First-principles data

Crystal & Space group & Case & Theory & Remark & Result \\
\hline
TiN(111), with a full layer of NH in the places of the next N & - & reaction N-H* + HfCl4 → N-HfCl3* + HCl (first ligand exchange), 0.93 nm² surface cell & r2SCAN+rVV10 & - & H-Cl distance at the transition state (a bond that the reaction forms) 1.49 Å; Hf-N distance at the transition state (a bond that the reaction forms) 2.20 Å; N-H distance at the transition state (a bond that the reaction breaks) 1.45 Å; Hf-Cl distance at the transition state (a bond that the reaction breaks) 3.41 Å; lower bound on the transition state's imaginary frequency 622 cm-1 \\
monoclinic ZrO2 & P21/c & Y on Zr's site & HSE06 & this charge state isn't settled & distance from the Y atom to its nearest neighbour, O (charge +1) 2.18 Å; displacement of the Y atom from the lattice site (charge +1) 0.19 Å; distance from the Y atom to its nearest neighbour, O (charge -1) 2.18 Å; displacement of the Y atom from the lattice site (charge -1) 0.04 Å \\
gas-phase reaction Si(CH3)3(OCH3) + cyclo[NHSiH2NHSiH2] → Si(CH3)3(cyclo[NSiH2NHSiH2]) + CH3OH & - & second reactant: a molecular model of a silazane ring of two Si; surface modeled: silicon nitride & ωB97X-D3(BJ) & - & Si-O distance (reacting bond in the first reactant) 1.66 Å; Si-O Mayer bond order (reacting bond in the first reactant) 1.12; Hirshfeld charge on the Si in the first reactant 0.43 e \\
one Co atom on free-standing monolayer 1H-MoSe2 with O in place of one Se of the upper face & - & at the transition state for passing through & r2SCAN+rVV10 & - & deformation energy of the sheet 2.82 eV \\
regular O site near the a-Al$_2$O$_3$/bixbyite In$_2$O$_3$(001) interface & - & 0.0 Å into the amorphous Al2O3 from interface 2, total charge +1, reaction: O-H → H on another O, sought towards the channel's middle & r2SCAN + transition-state theory with a kT/h prefactor & one path at one site in one model; the products have a lower arrangement; not checked against measurements & log10 of the zero-point-corrected reverse rate per second (at 125 °C) 2.0; log10 of the zero-point-corrected reverse rate per second (at 400 °C) 6.7 \\
amorphous HfO2 with 6.7 OH per nm² & - & reaction MoOF4 → MoOF3* + F*, 1.19 nm² cell, gas at 10 Pa & transition-state theory on HSE06-D3(BJ)//r2SCAN+rVV10 & r2SCAN+rVV10 missed its lab check on sticking probabilities; a higher saddle may lie on the way; includes a rearrangement of the surface; one patch of a glass that a learned potential made; other bonds change too; the adsorbed molecule has a nearly broken bond; the product can fall back, so it assumes a further step that takes 1 s & log10 of the net rate per site in s⁻¹, ignoring competing reactions (150 °C) -3.1; log10 of the net rate per site in s⁻¹, ignoring competing reactions (250 °C) -2.6; log10 of the net rate per site in s⁻¹, ignoring competing reactions (350 °C) -2.3; log10 of the net rate per site in s⁻¹, ignoring competing reactions (450 °C) -2.1 \\
2H-tungsten(IV) selenide & P6$_3$/mmc, no. 194 & H$_\text{i}$-N$_\text{Se}$ complex, 2H polytype, at the measured lattice, charge 0, atom: W with 1 N at 2.10 Å and 5 Se at 2.53 Å, 2.1 Å from the defect & PBEsol ΔSCF on r2SCAN geometries & such values missed their lab check, which had only other elements & core-level W 4f binding-energy shift (relative to the perfect crystal) 0.11 eV \\
zincblende boron nitride & - & Li$_\text{i}$ defect, defect charge of +1 & PBEsol & - & on-site force constant of Li (in any direction) 28.3 eV/Å² \\
bare copper(111) & - & inhibitor layer of benzaldehyde (bound by benzaldehyde → C7H5O* + ½ H2), 1.48 nm² supercell & r2SCAN+rVV10 & this method missed its lab check on layers' densities and losses; this layer may not form & reaction energy per added molecule (from 0 to 0.7 per nm²) -0.23 eV; reaction energy per added molecule (from 0.7 to 1.3 per nm²) -0.39 eV; reaction energy per added molecule (from 1.3 to 2 per nm²) -0.25 eV; reaction energy per added molecule (from 2 to 2.7 per nm²) -0.42 eV; reaction energy per added molecule (from 2.7 to 3.4 per nm²) -0.58 eV; reaction energy per added molecule (from 3.4 to 4 per nm²) -0.67 eV \\
SiMe3F adsorbed on amorphous Al2O3 with 7.2 OH per nm² & - & non-dissociative adsorption, θ = 0.90 nm⁻² & RPBE-D3//r2SCAN+rVV10 & not checked against measurements; one small patch, and a learned potential made the glass; the surface is metastable, as it has a lower form & adsorption energy (negative if bound) -0.69 eV \\
Ia-3 phase of In$_2$O$_3$ in which tungsten substitutes for 6.25% of the indium atoms (1.9×10²¹ dopants per cm³) & - & charge-neutral periodic doping, site bonded to 6 oxygen atoms, cell fixed to the undoped r2SCAN lattice, dopant site symmetry 2, no spin-orbit interaction & HSE06 on r2SCAN geometries & not checked against measurements; another form is close in energy, and other methods may prefer it & shift on doping of the lowest level into which the valence band edge splits (majority spin) -0.184 eV; spectral weight of the lowest level into which the valence band edge splits (majority spin) 41 %; shift on doping of the second-lowest level into which the valence band edge splits (majority spin) -0.083 eV; spectral weight of the second-lowest level into which the valence band edge splits (majority spin) 45 % \\
180° domain wall on (010) in ferroelectric orthorhombic Pca2_1 HfO$_2$ with Si substituted for Hf at the wall & - & with the tetragonal pattern reversed and the polar layers in register, which is locally Pbca, charge 0, defect at (0, 0, 0) of the non-polar parent's cell, one defect per 53 Å² of wall, wall moving with oxygen staying in its cation tetrahedron & r2SCAN on r2SCAN+rVV10 geometries & not checked against measurements & barrier for the wall to step through the defect (easier direction) 1.292 eV; barrier for the wall to step through the defect (harder direction) 1.736 eV; highest overall climb for the wall to pass the defect (easier direction) 2.072 eV; highest overall climb for the wall to pass the defect (harder direction) 2.072 eV; barrier for the same area of wall without the defect 2.063 eV \\
Cl_O defect in amorphous InGaZnO$_4$ with a low mass density of 4.75 g cm⁻³ & - & O site, original bond lengths 1.82 Å (Ga), 2.06 Å (In), 2.11 Å (In) & DD-PBE0 & a learned potential made the glass; not checked against measurements; one site in one model; the ion has left its site, so it's more like an interstitial near a neutral vacancy; a lower form of another sort isn't counted & transition level below conduction band (+1/-1) 0.59 eV \\
amorphous phase of In-Ga-Zn-O with 1:4:1 cation stoichiometry & - & O atom (bonded to 1 In and 2 Ga; 3.71 Å from the defect) at interstitial H (charge -1; as H on metal; nearest metals Ga at 1.6 Å, Zn at 2.5 Å, Ga at 2.7 Å, In at 2.9 Å and In at 3.3 Å) & HSE06 on r2SCAN geometries & such values missed their lab check; a learned potential made the glass; usually not the lowest form at this charge & quadrupole coupling C_Q of ¹⁷O 5.74 MHz \\
dissociation of adsorbed Al(CH$_3$)F into adsorbed Al(CH$_3$) and an adsorbed F atom on Al-terminated γ-TiAl(110) & - & - & r2SCAN+rVV10//rev-vdW-DF2 & this method puts whole depositions too far uphill; the slab's lower magnetic state isn't used & reaction energy (each species adsorbed separately) 0.35 eV \\
the reaction HCOOH* → HCO* + OH* on Rh(111) precovered with 6.0 Cl per nm² & - & 1.01 nm² cell & optB88-vdW//rev-vdW-DF2 & not checked against measurements & reaction energy (each species adsorbed separately) 0.55 eV \\
fluorine impurity at the CSL Σ9 (114)[1-10] symmetric tilt boundary in fcc iridium & - & one solute per 1.25 nm² of boundary area & r2SCAN & only its sign was checked against measurements; the parted cell's thin grains changed as it relaxed & Rice-Wang change in the work of separation per solute atom (negative if embrittling) (solute at its most stable site on either fracture surface) -3.11 eV; change in the work of separation per area (solute at its most stable site on either fracture surface) -0.40 J/m² \\
reaction [Cu(H$_2$O)$_4$]⁺ + C$_5$H$_7$O$_2$⁻ ⇌ [Cu(C$_5$H$_7$O$_2$)(H$_2$O)] + 3 H$_2$O in aqueous solution & - & ligand, in any protonation state: acetylacetonate & ωB97M-V/SMD//B3LYP-D4 with 12 explicit outer waters plus a DLPNO-CCSD(T) correction found without them & the same calculation in ωB97M-V/SMD missed its lab check; the method's mean absolute error on like measurements is 2.3 log units & log10 of the binding constant at 25 °C 7.6 \\
vanadium gallium carbide (V$_2$GaC) & P6$_3$/mmc, no. 194 & - & r2SCAN + spin-orbit coupling & not checked against measurements & Fermi surface area summed over both spins 25.7 Å⁻²; mean Fermi velocity 3.82 ×10⁵ m/s; density of states at the Fermi level 0.589 states/(eV atom) \\
4H-carborundum & P6$_3$mc, no. 186 & Sb$_\text{Si}$ defect, 4H, hex. Si site, net charge +1, excl. free-carrier scattering, orientation avg. & HSE06 (partly with r2SCAN force constants) + T-matrix and Boltzmann transport & the same calculation in r2SCAN missed its lab check on dopants that give free carriers; the defect's scattering is probably a little low; rough, as it's largely extrapolated to long waves; from a small supercell, whose images affect the defect strongly & lattice thermal conductivity at 300 K (1e21 defects/cm³) 60.8 W/(m K) \\
amorphous phase of In-Ga-Zn-O with 2:3:1 cation stoichiometry & - & Zn atom (bonded to 4 O; 3.22 Å from the defect) at an O vacancy holding one H (charge -1; as H on metal; the missing O was bonded to 1 In and 2 Ga; nearest metals Ga at 2.0 Å, In at 2.1 Å, Ga at 2.2 Å, Ga at 2.6 Å and Ga at 3.4 Å) & r2SCAN & such values missed their lab check; a learned potential made the glass; it may ionize in a larger cell; metals trap two of the electrons, and in HSE06 such forms are almost never as stable as charge +1 & quadrupole coupling C_Q of ⁶⁷Zn 16.8 MHz; field-gradient asymmetry η 0.28 \\
molybdenum monophosphide (MoP) & P-6m2, no. 187 & suspended (0001)-oriented film, 3.98 nm in thickness,, 25 atomic layers, Mo-terminated on both sides, T = 300 K, transport along [1-100] & RPBE on rescaled r2SCAN geometries & not checked against measurements & ballistic conductance per width (Fermi level shifted by -0.2 eV) 30.0 G₀/nm; ballistic conductance per width (Fermi level shifted by -0.1 eV) 30.8 G₀/nm; ballistic conductance per width (Fermi level shifted by +0.1 eV) 28.9 G₀/nm; ballistic conductance per width (Fermi level shifted by +0.2 eV) 28.2 G₀/nm \\
methyl-functionalized amorphous SiO$_2$ (model of SiOCH) with 2.8 Si-CH$_3$/nm² and 1.4 OH/nm² & - & reaction O-H* + Ru(dmpd)2 → O-Ru(dmpd)* + Hdmpd (Ru(dmpd)2 = bis(2,4-dimethylpentadienyl)ruthenium) at a full inhibitor layer of bis(dimethylamino)dimethylsilane (bound by SiMe2(NMe2)2 + H* → SiC4H12N* + C2H7N; 0.7 per nm²), lateral cell area 1.45 nm², under 10 Pa of gas & transition-state theory on ωB97M-V//r2SCAN+rVV10 & not checked against measurements; a higher saddle may lie on the way; from a constrained structure, not a true saddle; one patch of a glass that a learned potential made; the slab may have a lower form; the true top may be higher; with estimated vibrations & log10 of the net rate per site in s⁻¹, ignoring competing reactions (150 °C) -25.7; log10 of the net rate per site in s⁻¹, ignoring competing reactions (250 °C) -20.9; log10 of the net rate per site in s⁻¹, ignoring competing reactions (350 °C) -17.7 \\
polar orthorhombic ZrO$_2$ (S.G. 29, Pca21), 1.56% O site vacancies, uncompensated & - & Zr$_{32}$O$_{63}$ supercell, zero stress & r2SCAN+rVV10 & not checked against measurements & lattice constant a 5.270 Å; lattice constant b 5.061 Å; lattice constant c 5.074 Å \\